Computed values

amorphous TiO2 surface with an OH density of 4.1 nm⁻², (dimethylamino)trimethylsilane adsorbed, at a gas pressure of 10 Pa, in a 1.46 nm² simulation cell by transition-state theory on optB88-vdW//r2SCAN+rVV10 (remark: not checked against measurements; one patch of a glass that a learned potential made) → log10 of the equilibrium fractional coverage by the intact molecule, ignoring reactions (250 °C) -3.9
amorphous SiO2 surface with an OH density of 4.1 nm⁻², butyltrihydroxysilane adsorbed, at a gas pressure of 10 Pa, in a 1.45 nm² simulation cell by transition-state theory on rev-vdW-DF2//r2SCAN+rVV10 (remark: not checked against measurements; one patch of a glass that a learned potential made; the slab has a lower form) → log10 of the equilibrium fractional coverage by the intact molecule, ignoring reactions (250 °C) -4.3
amorphous HfO2 surface with an OH density of 6.7 nm⁻², MoCl5 adsorbed, at a gas pressure of 10 Pa, in a 1.19 nm² simulation cell by transition-state theory on r2SCAN+rVV10 (remark: not checked against measurements; includes a rearrangement of the surface; one patch of a glass that a learned potential made) → log10 of the equilibrium fractional coverage by the intact molecule, ignoring reactions (250 °C) 0.0
bare TiN(100), MoO2Cl2 adsorbed on a full inhibitor layer of 3-hexyne (bound by hexyne → C6H9* + ½ H2; 2.8 per nm²), 1.78 nm² cell, gas at 10 Pa by transition-state theory on r2SCAN+rVV10 (remark: not checked against measurements; its electronic state is in doubt; with estimated vibrations) → log10 of the equilibrium fractional coverage by the intact molecule, ignoring reactions (400 °C) 0.0
Cu(111) (clean surface), tetrakis(dimethylamido)molybdenum adsorbed, at a gas pressure of 10 Pa, in a 0.88 nm² simulation cell by transition-state theory on optB88-vdW//r2SCAN+rVV10 (remark: not checked against measurements; crowded by its periodic images) → log10 of the equilibrium fractional coverage by the intact molecule, ignoring reactions (250 °C) -4.8
amorphous Si3N4 with 4.3 NH2 and 4.3 NH per 100 Å² of surface, HfCl4 adsorbed on a full inhibitor layer of methanesulfonic acid (bound by MeSO3H + NH2* → CH3SO3* + NH3; 3.4 per nm²), less one molecule per cell,, at a gas pressure of 10 Pa, in a 1.16 nm² simulation cell by transition-state theory on optB88-vdW//r2SCAN+rVV10 (remark: not checked against measurements; a better pose may have been missed; one patch of a glass that a learned potential made; the slab has a lower form; with estimated vibrations) → log10 of the equilibrium fractional coverage by the intact molecule, ignoring reactions (250 °C) -1.7
W(110) (clean surface), HfCl4 adsorbed on a full inhibitor layer of methanesulfonic acid (bound by MeSO3H → CH3SO3* + ½ H2; 6.1 per nm²), less one molecule per cell,, at a gas pressure of 10 Pa, in a 1.48 nm² simulation cell by transition-state theory on r2SCAN+rVV10 (remark: not checked against measurements; with estimated vibrations) → log10 of the equilibrium fractional coverage by the intact molecule, ignoring reactions (250 °C) -2.4
Ru(0001) (clean surface), tetrakis(dimethylamido)hafnium adsorbed on a full inhibitor layer of 3-hexyne (bound by hexyne → C6H9* + ½ H2; 3.2 per nm²), at a gas pressure of 10 Pa, in a 1.57 nm² simulation cell by transition-state theory on rev-vdW-DF2//r2SCAN+rVV10 (remark: not checked against measurements; with estimated vibrations) → log10 of the equilibrium fractional coverage by the intact molecule, ignoring reactions (250 °C) -8.9